[PET-MAD-S 1.6 (machine-learned potential)] Mg2AgZn in Fm-3m, neutral Zn antisite on the Mg site, 32-atom cell, from the pure elements: formation energy E_f = 0.40 eV
[DFT (r2SCAN)] GeSi5N8 in Pm, neutral Si vacancy defect (site 3 of 5), 28-atom cell (remark: doubtful): total magnetic moment per cell = 4 Bohr magnetons, maximum site-projected spin moment = 0.735 Bohr magnetons